First-principles data

Within SevenNet-0 (machine-learned potential), VRuO4 (space group P2_1/c, #14) is found to have a min. optical phonon freq. at Γ (imag. as negative) of 85.86 cm-1. The (110) surface of CoNiSi4 (space group I41/amd) (3.8 Å film) was studied in GGA-PBEsol, where its N(E) within ~0.2 eV of E_F equals 0.502 states/eV per atom.